Simulation summary

Rh2CuBi intermetallic (space group Fm-3m) was studied in DFT-r2SCAN, where its formation energy equals 0.01 eV/atom.
Within r2SCAN+rVV10, C14H14MnN10 (space group P-1) is found to have a formation energy of 0.06 eV/atom.
Within DFT-r2SCAN, Ca5Zn2Sn5 (space group Immm) is found to have a formation energy of -0.61 eV/atom.
Within DFT-r2SCAN, monoclinic MgB12C2 is found to have a formation energy of -0.19 eV/atom.
Mg4Ru intermetallic (space group I4/m) was studied in DFT-r2SCAN, where its formation energy equals -0.02 eV/atom.
Within r2SCAN+rVV10, NaC6O2Br4 (space group P2_1/c) is found to have a formation energy of -0.27 eV/atom.
Within DFT-r2SCAN, ordered Mg0.5Zn2.5Zr2 (space group P4/mmm) is found to have a formation energy of -0.26 eV/atom.
BaZn2Sn2 (space group P4/nmm) was studied in DFT-r2SCAN, where its formation energy equals -0.47 eV/atom.
Within DFT-r2SCAN, V3Rh intermetallic (space group Cmcm) is found to have a formation energy of -0.30 eV/atom.
BaBi3 intermetallic (space group C2/m) was studied in r2SCAN+rVV10, where its formation energy equals -0.59 eV/atom.
Within DFT-r2SCAN, NaSi17 (sodium silicide) (space group Fd-3m) is found to have a formation energy of 0.06 eV/atom.
Cs3B3O4(OH)4·2H2O (space group Cmc2_1) was studied in DFT-r2SCAN, where its formation energy equals -1.78 eV/atom.
Within DFT-r2SCAN, TaFeRhGa intermetallic (space group F-43m) is found to have a formation energy of -0.43 eV/atom.
Within DFT-r2SCAN, Ti8Ga4C3N (space group P-3m1) is found to have a formation energy of -0.97 eV/atom.
Within r2SCAN+rVV10, LaPTe (space group P2_1/m) is found to have a formation energy of -1.41 eV/atom.
Within DFT-r2SCAN, SrAgAu2Al2 intermetallic (space group P-3m1) is found to have a formation energy of -0.56 eV/atom.
C15H18O2S (space group P2_1) was studied in r2SCAN+rVV10, where its formation energy equals -0.12 eV/atom.
Within r2SCAN+U, La3Cr2AmV2O12 (space group P2) is found to have a formation energy of -3.13 eV/atom.
Nb2MoFe (space group P4/mmm) was studied in DFT-r2SCAN, where its formation energy equals -0.02 eV/atom.
Pt3Ag3Au intermetallic (space group P6_3/m) was studied in DFT-r2SCAN, where its formation energy equals -0.01 eV/atom.
Within r2SCAN+rVV10, (BBrCl2)(BBr3) (space group Pm) is found to have a formation energy of -0.76 eV/atom.
Within DFT-r2SCAN, La2Ag3Au4 intermetallic (space group Fmmm) is found to have a formation energy of -0.53 eV/atom.
Within DFT-r2SCAN, Zr4GaC2S (space group P-6m2) is found to have a formation energy of -1.19 eV/atom.
Mg16GaAl12 intermetallic (space group Cm) was studied in DFT-r2SCAN, where its formation energy equals -0.02 eV/atom.
Within r2SCAN+rVV10, C13H16O4 (space group P2_1) is found to have a formation energy of -0.26 eV/atom.
LaRh3Pd2 (space group P6/mmm) was studied in DFT-r2SCAN, where its formation energy equals -0.43 eV/atom.
Within DFT-r2SCAN, Ba3LaCd4 intermetallic (space group P4/mmm) is found to have a formation energy of -0.35 eV/atom.
Within r2SCAN+rVV10, C14H8N6Ni2 (space group C2/c) is found to have a formation energy of 0.08 eV/atom.
Ca2CoNb2O8 (space group C2/c) was studied in r2SCAN+U, where its formation energy equals -2.88 eV/atom.
K3ErY2Se6 (space group C2/m) was studied in r2SCAN+rVV10, where its formation energy equals -2.06 eV/atom.
Cu6MnTaSe8 (copper manganese tantalum selenide) (space group F-43m) was studied in DFT-r2SCAN, where its formation energy equals -0.48 eV/atom.
BaAgS2 (space group P4/mmm) was studied in r2SCAN+rVV10, where its formation energy equals -1.25 eV/atom.